Simulation summary

Formula; Symmetry; Case; Theory; Remark; Result
ReTl2Cl6(111) slab; Fm-3m; 16.9 Å film; r2SCAN meta-GGA; not the ground state; VBM depth below vacuum 6.2 eV
Ba2SrMg; P4mm; (110) surface, 6.0 Å film; BEEF-vdW; -; work function Φ 2.6 eV
GaPdLa; P31m; Zn_Ga defect, 1 in 9; r2SCAN meta-GGA; -; DOS within ~0.4 eV of E_F 0.599 states/eV per atom
PtLiNa3O4; Cm; -; HSE06 hybrid DFT; doubtful: a missing or small moment may come from starting with too little spin, or none; theoretical bandgap 0.9 eV
Co2MnSe6; C2/m; 2D sheet, 1 layer; HISS; -; "DOS within ~0.2 eV of E_F 0.259 states/eV per atom; maximum local spin moment 3.745 Bohr magnetons"
ordered BaCuCrTe0.5S2.5; Pm; -; r2SCAN meta-GGA; -; magnetic moment per atom 0.5 μB/atom
calcium orthostannate(100) slab; Pbam; 11.5 Å film; optB88-vdW; -; VBM depth below vacuum 5.6 eV
RhMnHf2(110) slab; P4/mmm; 8.9 Å film; optB88-vdW; -; work function Φ 3.9 eV
Pd3Cu3TiY; Pm; -; HSE06 hybrid DFT; -; theoretical bandgap 0.0 eV
strontium hexaboride(110) slab; Pm-3m; 5.9 Å film; PET-MAD-S 1.6+D3(BJ) (machine-learned potential); -; specific surface energy 3.5 J/m^2
W2NbTiN4; Pmm2; neutral V_W defect (site 2 of 2), 32-atom cell, from the pure elements; MS-PBEl; doubtful: it includes the strain energy of another functional's geometry; formation energy -1.5 eV
CrCuBaAs2; I-4m2; neutral Cr_As defect, 25-atom cell; DFT-LDA; -; "DOS within ~0.4 eV of E_F 0.577 states/eV per atom; spin polarization around the Fermi energy 45.47 %; net magnetic moment of the simulation cell (spin only) 19.74 Bohr magnetons; maximum local spin moment 4.154 Bohr magnetons"
ordered ZnS0.125Se0.875; R3m; neutral S_Se defect (site 1 of 7), 48-atom cell, from the pure elements; r2SCAN+D3(BJ)-ATM; -; formation energy -0.3 eV
ordered CaZnSi0.5Ge0.5(11-20) slab; P-6m2; 6.3 Å film; r2SCAN meta-GGA; -; DOS within ~0.2 eV of E_F 0.391 states/eV per atom
Al3PdCa2(10-10) slab; P63/mmc; 4.8 Å film; HSE03; -; DOS within ~0.2 eV of E_F 0.774 states/eV per atom
PbK2SeTe(010) slab; P21/m; 9.0 Å film; PBEsol+D3; -; electron affinity χ 2.0 eV
Cu2Ca3O5; Immm; neutral O_i defect, 50-atom cell, from the pure elements; DFT (PBEsol); -; formation energy 0.5 eV
ordered Ba0.5Sr0.5Mg2; F-43m; neutral V_Mg defect, 24-atom cell; HSE06 hybrid DFT; -; DOS within ~0.4 eV of E_F 0.716 states/eV per atom
YLa4Ca; P4/mmm; -; PET-MAD-S 1.6 (machine-learned potential); -; lowest optical-branch frequency at the BZ center (negative for an imaginary mode) 30.84 cm⁻¹
CuAl2-type diiron boride; -; C_B defect, 1 in 8; r2SCAN meta-GGA; -; "DOS within ~0.4 eV of E_F 0.458 states/eV per atom; spin polarization around the Fermi energy -43.98 %; net magnetic moment of the simulation cell (spin only) 36.92 Bohr magnetons; maximum local spin moment 2.523 Bohr magnetons"
IrV3Zr2; P63/mmc; -; PET-OMAD-S (machine-learned potential); -; lowest optical-branch frequency at the BZ center (negative for an imaginary mode) 79.30 cm⁻¹
B11 TiAu; P4/nmm; As substituting for Ti, 1 in 16; DFT-LDA; doubtful: it includes the strain energy of another functional's geometry; energy of substitution 0.9 eV
Mg2ZrAgAuGa2; P2/m; -; DFT (PBEsol); -; ΔE_f -0.4 eV atom⁻¹
BiLaO3; P21/c; -; DFT (PBEsol); -; K_0 62 GPa
Li2RbF3(100) slab; I4/mmm; 3.9 Å film; r2SCAN+D3(BJ)-ATM; -; electron affinity χ 0.6 eV
CuSn3O4; -; 2D sheet; DFT-LDA; -; DOS within ~0.4 eV of E_F 0.135 states/eV per atom
RhRuNbSc; F-43m; neutral V_Ru defect, 32-atom cell, from the pure elements; HSE06 hybrid DFT; doubtful: it includes the strain energy of another functional's geometry; formation energy 1.8 eV
ordered Cd0.375Zn0.625Se0.5Te0.5; R3m; -; HSE06 hybrid DFT; -; "theoretical width of the largest electronic gap close to E_F 0.951 eV; theoretical E_LUMO − E_HOMO 0.951 eV"
Co11Ir; P-6m2; -; MACE-MPA-0 (machine-learned potential); -; "stiffness matrix element C44 77.73 GPa; VRH Poisson's ratio 0.298"
Nb2S; C2/m; N_S defect (site 1 of 2), 1 in 12; r2SCAN+SOC; -; DOS within ~0.4 eV of E_F 0.535 states/eV per atom
SiSbTe3; R-3; -; optPBE-vdW; -; "stiffness matrix element C13 9.40 GPa; stiffness matrix element C33 19.48 GPa; stiffness matrix element C44 7.31 GPa; VRH Poisson's ratio 0.264"
dititanium carbide; I41/amd; Li_Ti defect, 1 in 16; PET-MAD-S 1.6 (machine-learned potential); -; energy of substitution 2.4 eV